[r²SCAN-D4//ωB97X-D3(BJ)] dissociation of gaseous Si(NH₂)₂ into Si(NH₂) and NH₂ (remark: not checked against measurements): bond dissociation energy at 0 K = 4.05 eV
[ωB97M-V//ωB97X-D3(BJ)] dissociation of gaseous Bi(SiH₃)₂ into Bi(SiH₃) and SiH₃ (remark: not checked against measurements): bond dissociation energy at 0 K = 2.04 eV
[PBE0-D3(BJ)//ωB97X-D3(BJ)] gas-phase dissociation BBr3(thf) → BBr3 + THF, thf: tetrahydrofuran (remark: not checked against measurements): bond dissociation energy at 0 K = 0.79 eV
[PBE0-D3(BJ)//ωB97X-D3(BJ)] the gas-phase dissociation CH3CCl3 → CCl3 + CH3, parent molecule: 1,1,1-trichloroethane (remark: not checked against measurements): bond dissociation energy at 0 K = 3.47 eV
[PBE0-D3(BJ)//ωB97X-D3(BJ)] the gas-phase dissociation MoCp(allyl)(CO)2 → MoCp(CO)2 + allyl (remark: not checked against measurements): bond dissociation energy at 0 K = 3.35 eV
[PBE0-D3(BJ)//ωB97X-D3(BJ)] gas-phase dissociation SbH2(SMe) → SbH2 + SMe (remark: not checked against measurements): bond dissociation energy at 0 K = 2.35 eV
[PBE0-D3(BJ)//ωB97X-D3(BJ)] WCl₂Br + Cl channel of gas-phase WCl₃Br dissociation (remark: not checked against measurements): bond dissociation energy at 0 K = 3.87 eV
[B2GP-PLYP-D3(BJ)//ωB97X-D3(BJ)] gas-phase dissociation CuCp(NH3) → CuCp + NH3 (remark: not checked against measurements): bond dissociation energy at 0 K = 1.51 eV